DFT results

Ti₅Co₄Pt (P4/mmm, No. 123) was studied in DFT-PBEsol, where its ΔEf equals -0.50 eV per atom.

Within hybrid DFT (HSE06), Al8N4P2SbAs (Cm) is found to have an average volume per atom of 15.2 Å³ per atom.

Mg₂AgAlSe₄ (I-42m, No. 121) was studied in WC (remark: doubtful: it includes the strain energy of another functional's geometry), where its ΔEf equals -0.92 eV per atom.

Within r2SCAN+rVV10, ordered Sn₀.₅Si₀.₅C₃ (Amm2, No. 38) (ε_[010] = +2%, uniaxial) is found to have a real refractive index (193 nm) of 1.085 and an optical constant k at λ = 193 nm of 0.932.